FeO in P42/mmc was studied in HSE06 (remark: not the ground state; doubtful: it relaxed to a cell whose proportions differ from the given one's by over 8%), where its calculated band gap Eg equals 1.33 eV.
IrIn₆ in P4/mmm was studied in PET-MAD-S 1.6 (machine-learned potential) (remark: without LO-TO splitting), where its highest optical phonon frequency at Γ equals 164 cm^-1.
Within r2SCAN, NaLa₂InTe₄ in P2/m is found to have a calculated lowest direct bandgap of 1.109 eV.
TaTi₃Mo₄ in Pmmm was studied in HSE06, where its volume equals 15.8 Å³/atom.